Relaxed structures from a DFT study of As on Ga's site near the interface of Al2O3 on In0.5Ga0.5As(110)

They can include metastable forms and reference structures, such as a clean host or a free molecule. Learned potentials proposed many of the starting structures, and made any amorphous part.

A periodic cell (Al60As55Ga29H4In24O90, charge -1, net moment 1 μB), relaxed in r2SCAN:
262
Lattice="11.849 0 0 0 12.4576 0 0.4713 -0.3127 30.4117" pbc="T T T"
As 1.647 4.144 0.106
As 7.343 8.262 0.149
As 1.629 8.258 0.153
As 1.641 0.009 0.284
As 7.827 4.156 0.426
Ga 3.091 6.211 0.455
Ga 9.061 1.905 0.656
Ga 8.892 6.472 0.662
Ga 8.914 10.04 0.681
Ga 2.769 2.125 0.838
Ga 2.74 10.32 0.79
As 7.7 12.294 0.776
H 8.503 12.287 2.062
In 0.222 4.144 2.333
In 0.281 8.24 2.42
In 6.05 8.227 2.449
In 6.124 4.182 2.488
As 4.436 6.172 2.542
As 10.439 6.219 2.548
In 0.17 12.376 2.475
As 10.485 2.045 2.621
As 4.447 2.15 2.599
As 4.403 10.281 2.583
As 10.44 10.26 2.559
In 5.827 -0.026 2.694
Ga 8.967 10.36 4.546
As 1.738 -0.046 4.596
Ga 9 2.025 4.649
As 1.684 4.125 4.555
As 7.655 4.117 4.614
Ga 3.133 6.148 4.627
Ga 9.034 6.192 4.633
As 1.773 8.214 4.582
As 7.637 8.259 4.554
As 7.573 -0.026 4.662
Ga 3.064 2.064 4.68
Ga 3.08 10.318 4.684
As 10.417 10.361 6.49
In 0.117 8.261 6.621
In 6.035 8.273 6.647
In 0.119 -0.006 6.666
As 4.436 2.022 6.741
As 10.333 2.031 6.731
In 6.043 4.096 6.713
In 11.94 4.101 6.654
As 4.451 6.176 6.707
As 10.359 6.184 6.713
As 4.479 10.376 6.711
In 6.12 -0.005 6.886
As 1.679 8.269 8.749
As 1.697 -0.055 8.767
Ga 8.901 1.916 8.804
Ga 3.047 2.045 8.809
As 7.63 4.022 8.798
As 1.677 4.115 8.762
Ga 8.978 6.07 8.797
Ga 3.05 6.197 8.757
As 7.578 8.08 8.775
As 9.665 9.44 8.775
Ga 3.079 10.318 8.754
As 7.802 12.211 8.839
In 6.096 0.024 10.777
As 4.439 6.177 10.809
As 4.483 10.381 10.782
In 11.957 -0.017 10.862
As 4.41 2.026 10.896
As 10.33 2.035 10.865
In 6.023 4.091 10.872
In 11.957 4.085 10.879
As 10.362 6.166 10.879
In 6.013 8.27 10.88
In 11.963 8.261 10.881
As 10.385 10.35 11.043
Ga 3.164 10.331 12.847
As 1.753 -0.082 12.925
Ga 8.968 2.029 12.948
As 1.752 4.09 12.947
Ga 3.108 6.162 12.873
Ga 8.984 6.168 12.943
As 1.78 8.25 12.914
Ga 8.852 10.4 12.94
As 7.524 0.024 13.007
Ga 3.103 2.003 13.008
As 7.587 4.113 12.998
As 7.604 8.238 12.966
In 11.843 -0.108 14.859
In 11.944 8.338 14.928
As 10.248 10.3 14.909
As 4.565 10.4 14.881
As 10.446 2.057 14.953
In 12.036 4.109 15.034
As 4.37 6.159 14.989
As 10.426 6.183 14.986
In 5.985 8.217 15.042
In 5.99 4.084 15.113
As 4.434 2.003 15.163
In 6.221 0.008 15.321
Ga 2.604 6.463 16.692
Ga 3.01 10.319 16.742
As 1.589 -0.086 16.936
Ga 2.79 2.029 17.019
As 7.91 3.864 16.975
Ga 9.017 6.049 16.996
Ga 8.915 10.283 16.96
Ga 9.544 1.826 17.248
As 7.562 8.073 17.176
As 1.369 8.49 17.153
As 1.489 4.261 17.331
As 7.807 0.012 17.46
H 3.969 10.438 18.001
H 7.182 3.977 18.3
O 3.585 6.632 18.331
O 10.336 9.967 18.306
O 10.786 2.785 18.443
O 3.406 1.434 18.907
O 9.976 5.527 18.856
O 10.457 0.448 19.083
O 4.984 4.051 19.139
Al 11.325 4.398 19.06
Al 10.993 11.321 19.216
Al 2.108 0.13 19.291
Al 3.788 5.268 19.397
Al 3.868 7.833 19.582
Al 7.045 8.424 19.618
O 5.167 9.012 19.584
Al 9.746 9.082 19.739
O 8.053 9.854 19.694
O 0.8 11.161 19.746
O 8.769 7.642 19.891
Al 11.162 1.795 19.958
Al 4.029 2.666 19.996
O 6.274 11.545 20.073
O 2.785 4.064 20.241
O 1.109 1.349 20.276
Al 9.009 6.006 20.255
Al 4.86 10.599 20.332
O 3.207 11.274 20.267
O 5.941 2.283 20.419
Al 6.248 4 20.393
O 0.734 5.699 20.434
O 2.311 8.357 20.365
O 7.354 5.371 20.543
O 4.525 6.48 20.526
Al 1.898 10.097 20.551
O 10.952 3.589 20.727
O 11.293 8.521 20.682
Al 6.322 0.657 20.758
O 10.072 10.718 20.781
Al 8.112 11.181 20.769
Al 0.803 7.384 20.911
O 8.05 0.507 21.119
O 6.697 7.93 21.395
Al 1.669 4.6 21.501
Al 5.941 6.303 21.61
O 10.679 1.187 21.707
O 3.553 2.129 21.685
Al 1.861 1.77 21.802
O 5.451 4.481 21.922
O 9.839 5.91 21.876
Al 11.186 9.933 21.983
O 5.25 0.396 22.082
O 4.979 10.168 22.108
Al 9.018 1.39 22.238
Al 10.23 4.177 22.241
O 1.194 9.95 22.166
O 7.762 10.465 22.399
O 1.144 3.185 22.533
O 8.754 3.127 22.607
Al 6.457 9.238 22.55
O 2.63 5.423 22.73
O 0.579 7.074 22.726
O 1.425 0.482 22.97
Al 4.829 1.958 23.002
Al 10.636 7.136 23.005
Al 11.477 0.406 23.07
O 5.202 6.578 23.181
O 10.422 8.864 23.188
Al 4.762 11.59 23.241
Al 4.329 5.011 23.346
O 11.041 11.226 23.306
O 8.945 0.42 23.719
O 11.139 4.364 23.733
Al 1.971 9.649 23.727
O 2.899 8.167 23.836
O 6.46 1.951 23.892
Al 1.969 6.606 23.924
Al 7.96 11.367 23.951
Al 7.606 3.286 24.109
O 4.283 3.401 24.058
O 3.212 10.881 24.145
O 4.1 0.718 24.167
O 6.137 8.724 24.186
O 6.262 11.67 24.193
Al 0.478 2.978 24.319
O 11.192 1.539 24.386
Al 4.533 7.635 24.414
Al 2.355 0.548 24.498
O 6.94 4.744 24.647
O 10.131 6.693 24.625
Al 10.718 10.021 24.603
O 3.603 6.013 24.921
O 0.699 9.663 24.917
O 2.073 2.223 24.968
O 8.862 10.253 24.959
Al 9.512 1.261 25.237
Al 6.008 0.649 25.279
O 8.831 2.905 25.349
Al 11.241 5.319 25.274
O 0.911 6.385 25.396
Al 3.7 2.779 25.594
O 12.103 3.828 25.878
Al 6.557 8.504 25.905
O 7.726 0.456 25.964
Al 3.335 11.02 25.986
O 2.06 -0.212 26.053
O 7.527 7.005 26.067
O 4.826 8.168 26.137
Al 9.278 7.019 26.155
O 5.035 1.802 26.342
Al 6.86 5.303 26.279
O 4.945 11.462 26.31
O 10.776 10.318 26.371
Al 3.785 5.599 26.653
O 2.997 3.977 26.753
O 10.198 5.633 26.766
O 2.529 9.7 26.83
Al 0.659 9.943 26.771
Al 8.987 10.092 26.787
O 10.092 1.405 26.887
O 7.141 9.813 26.93
O 5.381 5.421 27.07
Al 1.187 6.814 27.143
Al 8.995 3.046 27.153
Al 1.329 3.662 27.29
O 9.456 8.362 27.274
O 2.905 6.954 27.435
O 7.746 4.31 27.476
Al 3.741 8.558 27.533
O 12.152 8.272 27.572
Al 7.931 0.34 27.731
Al 5.766 10.734 27.701
O 0.952 1.958 27.825
Al 1.77 0.305 27.851
O 0.742 5.275 27.954
O 0.506 11.442 27.959
O 9.08 11.463 27.974
Al 4.98 1.219 28.091
O 3.416 0.553 28.229
O 6.293 -0.121 28.303
Al 11.094 1.843 28.25
O 8.041 1.993 28.267
O 10.415 3.496 28.314
Al 10.857 5.201 28.36
O 4.744 9.583 28.489
Al 10.67 8.245 28.613
Al 10.73 11.474 28.78
Al 6.962 3.331 28.857
O 5.437 2.585 29.028
O 10.516 6.605 29.347
O 10.706 0.692 29.502
O 10.582 9.806 29.46
H 4.625 5.905 29.71

A periodic cell (Al60As55Ga29H4In24O90, charge -2), relaxed in r2SCAN:
262
Lattice="11.849 0 0 0 12.4576 0 0.4713 -0.3127 30.4117" pbc="T T T"
As 1.817 4.378 0.129
As 7.345 8.475 0.144
As 1.666 8.409 0.155
Ga 9.33 2.444 0.414
As 7.572 4.309 0.405
As 1.925 0.323 0.507
Ga 3.198 6.44 0.496
As 7.913 0.094 0.584
Ga 3.297 2.526 0.613
Ga 8.743 6.548 0.556
Ga 8.944 10.261 0.566
Ga 2.805 10.45 0.763
H 8.832 0.33 1.766
In 0.327 4.303 2.306
As 10.415 6.327 2.426
In 0.25 8.372 2.363
In 6.102 8.413 2.446
In 6.098 0.087 2.483
In 0.17 0.199 2.486
As 10.516 10.461 2.468
As 4.635 2.25 2.627
As 10.479 2.309 2.628
In 6.142 4.375 2.578
As 4.484 6.378 2.622
As 4.487 10.489 2.556
As 1.764 4.295 4.542
As 1.765 8.393 4.546
As 7.733 8.428 4.534
Ga 9.105 10.505 4.507
As 1.787 0.127 4.58
As 7.713 0.117 4.587
Ga 3.132 2.22 4.609
As 7.744 4.292 4.642
Ga 9.119 6.355 4.566
Ga 3.116 10.482 4.616
Ga 9.099 2.208 4.656
Ga 3.155 6.345 4.651
As 10.495 10.49 6.544
In 0.182 4.239 6.632
In 0.193 8.389 6.625
In 6.125 8.38 6.619
In 0.212 0.121 6.661
In 6.101 0.108 6.653
As 4.49 2.18 6.698
As 10.43 2.166 6.744
In 6.11 4.25 6.694
As 4.502 6.32 6.715
As 10.438 6.322 6.678
As 4.52 10.464 6.664
As 1.756 8.381 8.738
Ga 3.147 10.444 8.723
As 9.061 10.473 8.743
As 1.777 0.064 8.766
As 7.614 0.206 8.795
Ga 3.133 2.155 8.788
Ga 9.075 2.179 8.808
As 1.753 4.222 8.753
As 7.694 4.215 8.794
Ga 3.124 6.3 8.762
Ga 9.081 6.252 8.764
As 7.659 8.261 8.754
As 4.481 6.249 10.826
In 0.187 8.337 10.845
In 6.087 8.307 10.846
As 4.532 10.414 10.762
In 0.196 0.063 10.864
In 6.065 0.077 10.902
As 4.462 2.133 10.902
As 10.415 2.122 10.892
In 0.187 4.183 10.867
In 6.097 4.187 10.877
As 10.426 6.26 10.866
As 10.455 10.43 10.946
Ga 3.208 10.391 12.833
As 1.811 -0.013 12.933
Ga 3.146 6.233 12.89
Ga 9.05 6.239 12.949
As 1.806 8.326 12.9
As 7.656 8.291 12.945
Ga 8.95 10.42 12.905
As 7.627 0.059 13.001
Ga 3.152 2.081 13.024
Ga 9.025 2.099 12.958
As 1.789 4.161 12.955
As 7.649 4.179 12.996
As 4.63 10.439 14.836
In 11.891 -0.076 14.872
In 12.005 8.382 14.948
As 10.297 10.331 14.912
As 10.473 2.077 14.965
In 12.052 4.133 15.032
As 4.411 6.21 14.998
As 10.476 6.232 14.996
In 6.048 8.259 15.045
In 6.034 4.134 15.107
As 4.483 2.044 15.166
In 6.276 0.043 15.305
Ga 2.631 6.451 16.716
Ga 3.108 10.356 16.726
As 1.645 -0.095 16.919
Ga 2.823 2.025 17.041
As 7.936 3.889 16.951
Ga 9.048 6.07 17.007
Ga 8.941 10.288 16.978
As 1.464 8.531 17.149
As 7.59 8.108 17.184
Ga 9.569 1.802 17.277
As 1.5 4.249 17.309
As 7.819 0.007 17.46
H 4.112 10.524 17.941
H 7.144 4.054 18.225
O 10.775 2.764 18.448
O 3.581 6.59 18.361
O 10.305 9.95 18.363
O 9.996 5.504 18.835
O 3.4 1.419 18.898
O 10.472 0.421 19.069
Al 11.35 4.378 19.06
O 5.024 4.032 19.16
Al 2.097 0.094 19.299
Al 10.979 11.292 19.293
Al 3.836 5.246 19.444
O 5.187 8.954 19.527
Al 3.852 7.812 19.604
Al 7.033 8.39 19.67
O 8.735 7.58 19.816
Al 9.716 9.039 19.788
O 0.809 11.139 19.762
O 8.043 9.81 19.864
Al 11.134 1.769 19.992
Al 4.059 2.627 20.002
O 6.289 11.541 20.063
O 1.095 1.341 20.241
O 2.799 4.034 20.218
Al 9.007 5.959 20.24
O 3.223 11.216 20.235
Al 4.896 10.554 20.27
O 5.934 2.216 20.38
O 0.753 5.693 20.406
O 2.292 8.349 20.371
Al 6.259 3.933 20.452
O 4.537 6.483 20.548
O 7.371 5.298 20.553
Al 1.896 10.094 20.634
O 11.015 3.567 20.707
O 11.213 8.448 20.726
Al 6.312 0.613 20.84
O 10.082 10.708 20.842
Al 0.784 7.372 20.931
Al 8.132 11.145 20.946
O 8.037 0.465 21.201
O 6.739 7.872 21.45
Al 1.681 4.581 21.475
O 10.577 1.164 21.727
O 3.58 2.103 21.689
Al 5.928 6.268 21.654
Al 1.881 1.747 21.766
O 9.866 5.883 21.83
O 5.421 4.466 21.92
O 5.05 10.02 22.002
O 5.149 0.287 22.072
Al 11.136 9.887 22.062
Al 10.292 4.16 22.217
O 1.101 9.843 22.188
Al 8.904 1.39 22.374
O 1.189 3.165 22.496
O 8.849 3.169 22.627
Al 6.523 9.208 22.617
O 7.755 10.518 22.587
O 2.626 5.403 22.709
O 0.552 7.038 22.724
O 1.381 0.44 22.827
Al 11.472 0.369 23.022
Al 4.876 1.877 23.021
Al 10.61 7.123 22.977
Al 4.695 11.403 23.091
O 5.167 6.511 23.214
O 10.316 8.837 23.233
O 6.62 2.027 23.349
Al 4.308 4.929 23.379
O 11.025 11.205 23.377
O 3.068 11.009 23.617
O 11.214 4.319 23.685
Al 1.927 9.676 23.794
O 8.916 0.453 23.914
Al 1.935 6.573 23.916
O 2.857 8.158 23.89
Al 7.602 3.281 24.036
O 4.307 3.31 24.108
O 6.118 8.619 24.218
O 6.02 11.422 24.239
Al 2.388 0.21 24.338
O 4.165 0.729 24.316
O 11.25 1.533 24.332
Al 0.583 2.908 24.275
Al 7.791 11.498 24.288
Al 4.477 7.569 24.425
O 10.064 6.579 24.544
O 6.865 4.664 24.678
Al 10.66 10.021 24.674
O 2.043 1.978 24.876
O 3.542 5.92 24.911
O 0.551 9.43 24.899
O 8.859 10.274 25.072
Al 9.747 1.386 25.235
Al 11.217 5.218 25.228
O 8.745 2.836 25.366
O 0.873 6.275 25.372
Al 3.614 2.518 25.541
Al 5.479 0.101 25.55
O 1.778 11.827 25.69
O 12.08 3.71 25.837
Al 6.494 8.332 25.919
O 7.273 0.039 25.994
O 7.464 6.855 26.114
Al 9.214 6.912 26.056
O 4.811 7.942 26.171
Al 6.744 5.171 26.321
O 4.857 1.583 26.53
O 4.59 11.265 26.474
Al 3.684 5.398 26.613
O 10.833 10.383 26.56
O 2.899 3.779 26.699
O 10.164 5.589 26.692
Al 0.744 9.713 26.696
O 2.533 9.462 26.754
Al 8.815 9.987 26.833
Al 2.829 11.261 26.945
O 9.916 1.321 26.975
O 6.999 9.66 26.954
O 5.258 5.204 27.12
Al 1.127 6.64 27.124
O 9.417 8.295 27.137
Al 8.783 2.895 27.187
Al 1.231 3.521 27.292
O 2.837 6.749 27.447
O 7.55 4.155 27.531
O 12.088 8.092 27.519
Al 3.677 8.355 27.495
Al 7.702 0.151 27.725
Al 5.611 10.514 27.748
O 0.634 5.134 27.953
O 0.988 11.019 27.99
O 8.942 11.352 27.951
O 3.074 0.205 28.091
O 0.815 2.008 28.107
Al 4.71 0.945 28.205
O 7.704 1.834 28.207
O 10.191 3.469 28.189
Al 10.732 5.109 28.286
Al 10.843 11.132 28.268
O 6.061 12.12 28.41
Al 10.884 1.79 28.523
Al 10.597 8.122 28.518
O 4.589 9.395 28.551
Al 1.306 0.251 28.722
Al 6.696 3.172 28.893
O 11.323 0.15 29.037
O 5.144 2.283 29.292
O 10.383 6.516 29.278
O 10.554 9.684 29.318
H 4.788 6.175 29.805

A periodic cell (Al60As55Ga29H4In24O90), relaxed in r2SCAN:
262
Lattice="11.849 0 0 0 12.4576 0 0.4713 -0.3127 30.4117" pbc="T T T"
As 1.655 4.131 0.12
As 1.627 8.243 0.164
As 7.362 8.271 0.17
As 1.631 12.444 0.302
As 7.822 4.147 0.426
Ga 3.092 6.197 0.465
Ga 9.075 1.906 0.647
Ga 8.894 6.462 0.662
Ga 8.933 10.04 0.73
Ga 2.765 2.104 0.849
Ga 2.736 10.306 0.799
As 7.726 12.29 0.804
H 8.527 12.308 2.09
In 0.234 4.134 2.341
In 0.279 8.226 2.419
In 6.048 8.217 2.448
In 6.127 4.16 2.49
As 10.445 6.203 2.55
In 0.17 12.365 2.491
As 10.493 2.039 2.624
As 4.448 2.124 2.616
As 4.446 6.156 2.552
As 10.447 10.248 2.648
As 4.407 10.271 2.591
In 5.842 12.412 2.703
Ga 9.016 2.009 4.649
As 1.7 4.117 4.566
As 7.667 4.097 4.615
Ga 3.157 6.136 4.639
Ga 9.05 6.165 4.631
As 1.803 8.208 4.563
As 7.639 8.225 4.558
Ga 8.932 10.329 4.625
As 1.716 12.39 4.629
As 7.578 -0.037 4.689
Ga 3.062 2.048 4.696
Ga 3.093 10.321 4.689
In 0.183 8.21 6.598
In 6.039 8.281 6.63
As 10.412 10.317 6.628
In 0.126 0.002 6.727
As 4.443 2.027 6.746
As 10.335 2.027 6.743
In 0.113 4.083 6.661
In 6.059 4.091 6.707
As 4.475 6.174 6.724
As 10.377 6.164 6.712
As 4.491 10.382 6.716
In 6.125 0.006 6.903
As 1.743 -0.054 8.777
Ga 8.907 1.931 8.816
Ga 3.072 2.058 8.816
As 7.625 4.033 8.806
As 1.69 4.112 8.77
Ga 8.995 6.059 8.801
Ga 3.073 6.182 8.766
As 7.616 8.13 8.768
As 1.705 8.252 8.755
As 9.842 9.177 8.763
Ga 3.1 10.303 8.757
As 7.811 12.229 8.845
In 6.102 0.037 10.775
In 11.972 -0.005 10.829
As 4.469 6.181 10.804
As 4.497 10.388 10.782
As 4.42 2.034 10.902
As 10.335 2.034 10.875
In 6.04 4.089 10.896
In 11.975 4.074 10.888
As 10.381 6.158 10.886
In 0.176 8.23 10.917
In 6.029 8.286 10.896
As 10.369 10.324 10.896
Ga 3.177 10.334 12.847
As 1.743 -0.097 12.91
Ga 3.135 6.154 12.875
As 1.808 8.247 12.946
Ga 8.83 10.374 12.87
As 7.536 0.013 12.99
Ga 3.104 1.997 13.005
Ga 8.986 2.015 12.973
As 1.764 4.089 12.95
As 7.603 4.097 13.012
Ga 9.002 6.147 12.952
As 7.612 8.214 12.967
As 10.258 10.293 14.83
In 11.849 -0.109 14.859
In 11.939 8.325 14.938
As 4.57 10.395 14.875
As 10.452 2.049 14.985
In 12.045 4.1 15.042
As 4.387 6.15 14.992
As 10.43 6.168 14.994
In 5.99 8.214 15.05
In 6.01 4.072 15.135
As 4.44 1.995 15.152
In 6.225 -0.001 15.306
Ga 2.611 6.462 16.688
Ga 3.013 10.32 16.736
As 1.599 -0.085 16.923
Ga 8.918 10.268 16.911
Ga 2.793 2.037 17.016
As 7.926 3.826 16.994
Ga 9.016 6.022 17.007
As 1.373 8.492 17.148
As 7.573 8.063 17.167
Ga 9.603 1.76 17.315
As 1.5 4.268 17.326
As 7.809 -0.022 17.432
H 3.977 10.438 17.987
H 7.172 3.983 18.3
O 3.582 6.641 18.328
O 10.328 9.987 18.274
O 10.818 2.818 18.457
O 3.399 1.445 18.897
O 9.974 5.541 18.858
O 10.467 0.487 19.024
O 4.976 4.061 19.135
Al 11.342 4.435 19.091
Al 10.98 11.342 19.193
Al 2.102 0.138 19.286
Al 3.783 5.279 19.398
Al 3.86 7.842 19.582
Al 7.037 8.435 19.612
O 5.161 9.021 19.576
Al 9.737 9.098 19.713
O 8.044 9.866 19.676
O 0.786 11.179 19.73
O 8.762 7.656 19.877
Al 11.17 1.82 19.963
Al 4.021 2.677 19.991
O 6.262 11.558 20.066
O 2.773 4.076 20.237
O 1.106 1.357 20.274
Al 8.998 6.022 20.253
Al 4.85 10.607 20.326
O 3.194 11.278 20.251
O 5.933 2.291 20.408
Al 6.24 4.008 20.39
O 0.709 5.699 20.415
O 2.295 8.363 20.353
O 7.344 5.382 20.537
O 4.516 6.491 20.525
Al 1.879 10.105 20.536
O 10.947 3.603 20.743
O 11.284 8.54 20.658
Al 6.311 0.668 20.758
O 10.065 10.743 20.753
Al 8.094 11.19 20.758
Al 0.784 7.392 20.897
O 8.043 0.518 21.104
O 6.691 7.939 21.388
Al 1.655 4.607 21.498
Al 5.934 6.312 21.607
O 10.666 1.182 21.686
O 3.548 2.137 21.679
Al 1.858 1.778 21.803
O 5.442 4.489 21.918
O 9.823 5.925 21.875
Al 11.17 9.948 21.967
O 5.244 0.406 22.082
O 4.969 10.177 22.101
Al 9.008 1.397 22.231
Al 10.21 4.193 22.247
O 1.179 9.963 22.153
O 7.753 10.475 22.39
O 1.137 3.192 22.532
Al 6.448 9.246 22.544
O 8.743 3.132 22.607
O 2.617 5.434 22.721
O 0.563 7.078 22.711
O 1.415 0.489 22.965
Al 4.82 1.966 23.001
Al 10.622 7.147 23.004
Al 11.467 0.414 23.059
O 5.192 6.586 23.176
O 10.41 8.875 23.171
Al 4.753 11.597 23.238
Al 4.317 5.021 23.34
O 11.026 11.235 23.295
O 8.93 0.428 23.713
O 11.128 4.381 23.73
Al 1.957 9.658 23.714
O 2.886 8.177 23.825
O 6.447 1.958 23.896
Al 1.956 6.616 23.918
Al 7.949 11.373 23.946
Al 7.594 3.293 24.11
O 4.271 3.41 24.053
O 3.201 10.888 24.137
O 4.087 0.726 24.163
O 6.129 8.732 24.179
O 6.25 11.675 24.193
Al 0.465 2.988 24.312
O 11.178 1.55 24.37
Al 4.521 7.646 24.405
Al 2.344 0.556 24.493
O 6.932 4.753 24.649
O 10.123 6.713 24.629
Al 10.707 10.029 24.594
O 3.59 6.024 24.914
O 0.687 9.672 24.909
O 2.059 2.23 24.968
O 8.852 10.258 24.955
Al 9.502 1.267 25.232
Al 5.999 0.656 25.279
O 8.82 2.909 25.349
Al 11.229 5.332 25.271
O 0.9 6.396 25.394
Al 3.69 2.786 25.589
O 12.088 3.837 25.871
Al 6.548 8.513 25.898
O 2.051 -0.207 26.048
O 7.717 0.458 25.965
Al 3.323 11.02 25.976
O 7.52 7.015 26.071
O 4.814 8.179 26.127
Al 9.27 7.034 26.162
O 5.017 1.802 26.344
Al 6.851 5.312 26.28
O 4.928 11.466 26.313
O 10.766 10.323 26.366
Al 3.776 5.608 26.645
O 2.988 3.985 26.747
O 10.191 5.646 26.767
O 2.515 9.704 26.825
Al 0.647 9.946 26.766
Al 8.978 10.1 26.786
O 10.086 1.407 26.881
O 7.13 9.821 26.927
O 5.371 5.433 27.07
Al 1.177 6.821 27.142
Al 8.983 3.049 27.152
Al 1.319 3.669 27.273
O 9.447 8.373 27.29
O 2.895 6.961 27.435
O 7.732 4.311 27.478
Al 3.732 8.563 27.523
O 12.142 8.278 27.581
Al 7.919 0.338 27.732
Al 5.752 10.735 27.7
Al 1.758 0.314 27.829
O 0.943 1.968 27.821
O 0.736 5.277 27.954
O 0.494 11.453 27.961
O 9.074 11.464 27.984
Al 4.962 1.217 28.093
O 3.395 0.558 28.249
Al 11.085 1.85 28.243
O 6.28 -0.121 28.305
O 8.036 1.992 28.269
O 10.403 3.501 28.313
Al 10.851 5.206 28.356
O 4.731 9.583 28.489
Al 10.662 8.254 28.627
Al 10.723 11.478 28.792
Al 6.951 3.327 28.853
O 5.428 2.58 29.033
O 10.51 6.605 29.356
O 10.698 0.705 29.506
O 10.585 9.812 29.497
H 4.634 5.9 29.729
